First-principles data

The (1 1 0) surface plane of Cu3YLa2O6 (C2/m) (7.2 Å film) was studied in hybrid DFT (HSE06), where its ionization energy equals 5.00 eV.
Within DFT (PBEsol), the (1 0 0) surface plane of Rb4CsI5 (Immm) (7.8 Å film) is found to have an ionization energy of 5.08 eV.
The (0 0 1) surface plane of CoPTe (P213) (5.8 Å film) was studied in DFT (LDA), where its ionization energy equals 4.85 eV.
Within hybrid DFT (HSE06), a sheet of Ca2MnBr6 (C2/m) (1 layer) is found to have an ionization energy of 7.58 eV.
Within DFT (r2SCAN), the (11-20) surface plane of Na2RbCs3As2 (P3m1) (8.1 Å film) is found to have an ionization energy of 2.19 eV.
Within MS1, the (1 0 0) surface plane of tetragonal SrCsCl3 (15.5 Å film) is found to have an ionization energy of 7.00 eV.
The (1 1 0) surface plane of cubic double perovskite NbYBa2O6 (11.9 Å film) was studied in DFT (r2SCAN), where its ionization energy equals 5.42 eV.
Within HSE12, a sheet of Hf3S2SeTe3 (remark: doubtful) is found to have an ionization energy of 5.28 eV.
Within rev-vdW-DF2, the (110) surface of RbAg3Te2 (C2/m) (13.0 Å film) is found to have an ionization energy of 4.14 eV.
Within N12, the (1 0 0) surface plane of Cu2SrSiS4 (I-42m) (15.3 Å film) is found to have an ionization energy of 4.73 eV.
Within DFT (PBEsol), a (010) film of SiS2 (about 12 Å thick) is found to have an ionization energy of 6.63 eV.
A sheet of ZrTl2Br6 (R-3) (3 layers) was studied in DFT (LDA), where its ionization energy equals 6.82 eV.
The (0 0 1) surface plane of ZnCsBr3 (C2/m) (11.6 Å film) was studied in hybrid DFT (HSE06), where its ionization energy equals 7.24 eV.
Within DFT (PBEsol), the (11-20) surface of Y2NiAs2 (P63/mmc) (6.1 Å film) is found to have an ionization energy of 3.88 eV.
The (11-20) surface plane of AlGaPAs (P3m1) (5.9 Å film) was studied in DFT (r2SCAN), where its ionization energy equals 5.75 eV.
A (010) film of AgOF (about 10 Å thick (on the ordered crystal's own axes)) was studied in DFT (PBEsol) (remark: doubtful: the cell's symmetry or starting geometry may have kept it from a lower structure), where its ionization energy equals 5.66 eV.
The (0 1 0) surface plane of VNbO5 (P21/m) (3.7 Å film) was studied in vdW-DF, where its ionization energy equals 6.90 eV.
Within DFT (PBEsol), the (1 0 0) surface plane of GaAg2BO4 (I-4) (9.7 Å film) is found to have an ionization energy of 5.53 eV.
The (0 0 1) surface plane of MoRb2O2S2 (C2/c) (12.7 Å film) was studied in DFT (PBEsol), where its ionization energy equals 5.72 eV.
Within DFT (r2SCAN), the (001) surface of CaLaAgSe3 (P21/m) (17.9 Å film) is found to have an ionization energy of 5.14 eV.
Within DFT (LDA), the (0 1 0) surface plane of BiMoO4 (Pnc2) (8.1 Å film) is found to have an ionization energy of 4.82 eV.
The (1 0 0) surface plane of AcLi2BS4 (I-42m) (6.3 Å film) was studied in hybrid DFT (HSE06), where its ionization energy equals 6.60 eV.
The (1 0 0) surface plane of Zn2MgS2Te (Imm2) (8.0 Å film) was studied in hybrid DFT (HSE06), where its ionization energy equals 5.76 eV.
A sheet of Pb2MgI6 (C2/m) (2 layers) was studied in HSE06+D3, where its ionization energy equals 6.63 eV.
Within HISS, a sheet of ReTe2 is found to have an ionization energy of 5.26 eV.
A (010) film of Sn2Pb3Se5 (about 9 Å thick ({100} on the underlying cubic axes), with Ge for the outermost Sn) was studied in DFT (LDA), where its ionization energy equals 4.60 eV.
The (1 0 0) surface plane of CdPb4S3Se2 (I4mm) (8.4 Å film) was studied in TASK, where its ionization energy equals 4.80 eV.
The (1 0 0) surface plane of Cs4TeHI (I4mm) (8.5 Å film) was studied in DFT (PBEsol), where its ionization energy equals 2.61 eV.
Within HSE12s, a (010) film of Al2BAs3 (about 11 Å thick (on the ordered crystal's own axes)) is found to have an ionization energy of 5.09 eV.
The (001) surface of BaHfSe3 (Cmcm) (7.8 Å film) was studied in BEEF-vdW, where its ionization energy equals 4.70 eV.
The (0 0 1) surface plane of AlBiO3 (Pcca) (4.9 Å film) was studied in HISS+SOC, where its ionization energy equals 6.35 eV.
The (0 1 0) surface plane of CuBaSbSe3 (P21/m) (8.2 Å film) was studied in HISS, where its ionization energy equals 4.91 eV.